{"formula": "Ba2Au2In", "sg": "C2/c", "xc": "DFT (r2SCAN)", "second-order elastic constant C44 [GPa]": 15.7, "second-order elastic constant C55 [GPa]": 17.5, "second-order elastic constant C66 [GPa]": 13.3, "second-order elastic constant C15 [GPa]": -0.1, "second-order elastic constant C25 [GPa]": 1.4, "second-order elastic constant C35 [GPa]": 3.0}
{"formula": "La6SiAs2Se3", "sg": "C2/m, No. 12", "xc": "r2SCAN+rVV10", "unscreened plasma frequency [eV]": 3.52, "vF,rms [×10⁵ m/s]": 6.58, "product of resistivity and mean free path [×10⁻¹⁶ Ω m²]": 26.7, "plasma frequency along the direction where it is lowest [eV]": 3.45, "largest principal value of ωp [eV]": 3.59, "figure of merit ρλ along the optimal transport axis [×10⁻¹⁶ Ω m²]": 25.6}
{"formula": "RbKCd2P2", "sg": "P-3m1", "xc": "r2SCAN+rVV10", "E(VB) − E(VB−1) [eV]": 0.00}
{"formula": "CdAl2I8", "sg": "C2/m", "xc": "r2SCAN+rVV10", "mean Bader effective charge QB of Cd [e]": 0.91, "mean Bader effective charge QB of Al [e]": 2.19, "mean Bader effective charge QB of I [e]": -0.66}